First-principles data

NH4Mg3AlSi3O10(OH)2 (space group P21); HSE; E_f -2.27 eV atom⁻¹
H3 Mg2 P3 Zn1 (space group C2); HSE; E_f -0.35 eV atom⁻¹
Ac3ThRh4 (space group Pmm2); r²SCAN; E_f -0.76 eV atom⁻¹
Pt1 Zn3 (space group Pm-3m); r2SCAN+rVV10; E_f -0.39 eV atom⁻¹
Bi2 Fe4 Si1 (space group I4/mcm); r²SCAN; E_f 0.23 eV atom⁻¹
Hf1 N11 Y8 (space group Cmm2); r²SCAN; E_f -1.69 eV atom⁻¹
Au2 Pd1 Zr1 (space group Pmmn); r²SCAN; E_f -0.67 eV atom⁻¹
Y2Si2O7 (YDS) (space group C2/c); r2SCAN+rVV10; E_f -3.48 eV atom⁻¹
Sb1 Se6 Tl1 W2 (space group Pc); HSE06+D3; E_f -0.46 eV atom⁻¹
ordered Mg0.25Zn0.75Se (space group P-43m); r2SCANh; E_f -1.04 eV atom⁻¹
Ag2 Hg7 Nb2 Pb5 S4 (space group P-3m1); r²SCAN; E_f -0.39 eV atom⁻¹
VO2 (vanadium(IV) oxide) (space group P42nm); r²SCAN; E_f -2.63 eV atom⁻¹; vs measured: V2O4 (alpha, P21/c): formation enthalpy = -1427.2 kJ/mol (298 K)
Ag1 Cl3 Ga1 H2 Si3 (space group C2/m); r²SCAN; E_f -0.48 eV atom⁻¹
Co1 Pd1 Sn2 Te2 (space group Pca21); r²SCAN; E_f -0.25 eV atom⁻¹
La6 Nb1 O12 (space group R-3); GGA-PBEsol; E_f -3.28 eV atom⁻¹
Al3 In3 S8 Si1 (space group P-1); r2SCAN+rVV10; E_f -0.89 eV atom⁻¹